DFT results

According to DFT-HSE06, InGaSb (indium gallium antimonide) (space group P6_3/mmc, No. 194) has an average volume per atom of 24.3 A^3/atom. According to DFT-PBEsol, Ba2SrCaS4 (barium strontium calcium sulfide) (space group Cmmm, No. 65) has an average volume per atom of 28.4 A^3/atom.